{"formula": "NbCo4Mo", "sg": "C2/m", "xc": "DFT-LDA", "net magnetization [μB/atom]": 0.37}
{"formula": "HgAuCsS₂", "sg": "#67", "xc": "MGGAC", "computed energy gap [eV]": 2.33}
{"formula": "SnPb4Se5", "sg": "R-3m", "case": "-1.2% uniaxial strain along [1-100]", "xc": "r2SCAN meta-GGA", "elastic strain energy [meV/atom]": 0.794, "uniaxial stress σ (positive in tension) [GPa]": -0.703}
{"formula": "Al₂Ir₂Fe₂NiTi", "sg": "#115", "xc": "WC", "remark": "not the ground state", "E_f [eV per atom]": -0.49}
{"formula": "SnGe2SSe2", "sg": "P3m1", "xc": "optB88-vdW", "mean atomic volume [Å^3/atom]": 25.3}
{"formula": "Co₆Mn₅Si", "sg": "#71", "xc": "r2SCAN meta-GGA", "DOS within ~0.4 eV of E_F [states/eV per atom]": 0.593, "spin polarization near the Fermi level [%]": 68.76, "max. atomic spin moment m_s [Bohr magnetons]": 3.156}
{"formula": "OCl₂", "sg": "#141", "case": "at 0.5 GPa", "xc": "r2SCAN+D3(BJ)", "lattice constant a [angstrom]": 7.479, "c-axis length [angstrom]": 8.785, "ρ_calc [g/cc]": 2.349, "average nearest-neighbor distance ⟨d_NN⟩ [angstrom]": 1.715}
{"formula": "Mo₃VS₇Se", "sg": "#156", "xc": "rVV10", "DOS within ~0.4 eV of E_F [states/eV per atom]": 0.148, "spin polarization near the Fermi level [%]": -35.55, "shear modulus (VRH average) [GPa]": 32.58, "Young's modulus (Voigt–Reuss–Hill average) [GPa]": 81.60, "C11 [GPa]": 191.5, "C12 [GPa]": 52.34}
{"formula": "Cu₂YMg", "sg": "#194", "xc": "MGGAC", "DOS within ~0.2 eV of E_F [states/eV per atom]": 0.715}
{"formula": "BiSnAu", "sg": "#156", "xc": "MACE-MPA-0 (machine-learned potential)", "min. optical phonon freq. at Γ (imag. as negative) [cm-1]": 59.77}
{"formula": "Ni₄BGe", "sg": "#123", "xc": "r2SCAN meta-GGA", "ρ_calc [g/cc]": 7.854, "average nearest-neighbor distance ⟨d_NN⟩ [angstrom]": 2.150, "lattice constant a [angstrom]": 3.504, "c-axis length [angstrom]": 5.479, "average nearest-neighbor distance at the 8-coordinate Ge site [angstrom]": 2.347}
{"formula": "Co₂Ir₂Ru₃", "sg": "#166", "xc": "MACE-MPA-0 (machine-learned potential)", "shear modulus (VRH average) [GPa]": 162.9, "Young's modulus (Voigt–Reuss–Hill average) [GPa]": 410.4, "C11 [GPa]": 582.3, "C12 [GPa]": 203.9, "C13 [GPa]": 137.4, "C33 [GPa]": 467.7}